Calculated properties

Within TPSS, hexagonal Al2 Nb1 Pd4 Ti1 [P-6m2, No. 187] (1:1 superlattice) (remark: doubtful: it includes the strain energy of another functional's geometry) is found to have an E_f of -0.54 eV atom⁻¹.